Simulation summary

In on V's site in V2N [P-31m] was studied in PBEsol on r²SCAN geometries (remark: not checked against measurements), where its In impurity formation energy, referenced to bulk In and bulk V equals 4.24 eV.
The vacancy-tantalum pair (V_Hf–Ta_Hf) in HfZrO4 [Pc] (polar orthorhombic phase, Hf and Zr in alternate (001) planes, charge -1, atom: Ta with 7 O at 1.95 to 2.19 Å, part of the defect) was studied in PBEsol ΔSCF on r²SCAN geometries (remark: such values missed their lab check, which had only other elements; the frozen core may make Ta's shifts 10 to 20% too large), where its Ta 4f core-level shift with respect to Ta_Hf in the +1 charge state equals -0.54 eV.
wz-AlN with a cation-site Nd concentration of 4.17% (zero pressure, single Al46Nd2N48 SQS realization, uniform (no nucleation or domain walls) switching through the layered hexagonal structure) was studied in r2SCAN meta-GGA (remark: the same calculation in r2SCAN+rVV10 missed its lab check; real films switch at far lower fields), where its homogeneous-switching coercive field from the path's steepest slope, forward equals 32.7 MV/cm and its intrinsic E_c from the steepest slope of the path (backward) equals 32.7 MV/cm.
Within ωB97M-V//ωB97X-D3(BJ), gaseous CrO2(NEtMe)2 (name: bis(ethylmethylamido)dioxochromium) is found to have an energy change on structural relaxation of the anion after vertical electron attachment of -0.79 eV.